First-principles data

DD-r2SCAN gives Mo on Ge's site in rutile GeO2 (P42/mnm) (net spin 0 μB at charge +2 and 1 μB at charge +1) (remark: such values missed their lab check) a vertical emission energy for radiative capture of an electron by the defect in charge state +2 of 2.74 eV, a vertical photoionization energy for electron emission from charge state +1 of 4.79 eV, a vertical emission energy for radiative capture of a hole by the defect in charge state +1 of 0.20 eV and a vertical absorption energy for exciting a valence band electron to the defect at charge +2 of 2.26 eV.